Simulation summary

Formula; Space group; System; Functional; Result
Pd₇Si; Fm3̄m, no. 225; -; PET-OMat-S (machine-learned potential); "G_VRH 39.95 GPa; E_VRH 111.4 GPa; C11 199.8 GPa; C12 162.9 GPa; C44 66.57 GPa; isotropic Poisson ratio (VRH) 0.394"
Fe₂AgAl₃; P4/mmm, no. 123; -; MACE-MPA-0 (machine-learned potential); "G_VRH 62.51 GPa; E_VRH 162.2 GPa; C11 207.8 GPa; C12 98.57 GPa; C13 112.3 GPa; C33 151.2 GPa"
Ni₃CoSn₃; Cm, no. 8; -; MACE-MPA-0 (machine-learned potential); "G_VRH 31.83 GPa; E_VRH 86.86 GPa; isotropic Poisson ratio (VRH) 0.364; longitudinal sound velocity vl (polycrystalline) 4.191 km s⁻¹; vt (polycrystal) 1.936 km s⁻¹; Debye temperature from elastic constants 255.0 K"
Ca₂TiO₄; P4₁22, no. 91; -; rigid-ion Morse (force field); "G_VRH 38.01 GPa; E_VRH 102.4 GPa; C11 203.4 GPa; C12 90.29 GPa; C13 97.68 GPa; C33 103.5 GPa"
La₂GeBr₂; P3̄m1, no. 164; with the lattice vectors of La₂SiBr₂; r2SCAN+D3(BJ); "G_VRH 15.12 GPa; E_VRH 38.14 GPa; C11 69.67 GPa; C12 22.72 GPa; C13 14.87 GPa"
Mn₄Co₃Ni; P4/mmm, no. 123; -; PBEsol; "G_VRH 103.7 GPa; E_VRH 266.3 GPa; C11 304.3 GPa; C12 166.4 GPa; C13 152.2 GPa; C33 295.1 GPa"
Nb4GaC2P; P-6m2; -; MACE-MPA-0 (machine-learned potential); "G_VRH 102.3 GPa; E_VRH 261.2 GPa; C11 310.2 GPa; C12 118.6 GPa; C13 150.9 GPa; C33 290.0 GPa"
BaAl2Fe2O7; P63/m; at 4.5 GPa; HSE06; "G_VRH 76.78 GPa; E_VRH 200.4 GPa; C11 269.3 GPa; C12 134.9 GPa; C13 102.8 GPa; C33 324.7 GPa"